{"formula": "trigonal SrMgCu2Si2", "sg": "No. 164", "case": "point defect Ag(Mg), 1 in every 4 substituted", "xc": "BLYP", "remark": "doubtful: it includes the strain energy of another functional's geometry", "substitutional energy [eV]": 1.18}
{"formula": "rhombohedral Na4RuH6", "sg": "No. 167", "case": "point defect Mn(Ru), 1 in every 4 substituted", "xc": "DFT-PBEsol", "substitutional energy [eV]": 1.69}